Simulation summary

the Ga adatom defect in free-standing monolayer WSe2 (2H phase) was studied in rev-vdW-DF2 (remark: not checked against measurements), where its binding energy of the free neutral atom to the sheet (positive if bound) equals 1.00 eV.

interstitial W inside the layer in free-standing monolayer 2H-MoS2 was studied in rev-vdW-DF2 (remark: the same atoms are lower as another defect; not checked against measurements), where its binding energy of the free neutral atom to the sheet (positive if bound) equals 3.98 eV.

an extra In atom on the surface of free-standing pentagonal monolayer PdSe2 was studied in rev-vdW-DF2 (remark: not checked against measurements), where its binding energy of the free neutral atom to the sheet (positive if bound) equals 1.92 eV.

Within rev-vdW-DF2, Cl adatom on free-standing monolayer SnO (remark: not checked against measurements) is found to have a binding energy of the free neutral atom to the sheet (positive if bound) of 2.07 eV.